DFT (r2SCAN) gives AlTaN2 in P63/mmc a bulk modulus of 321 GPa.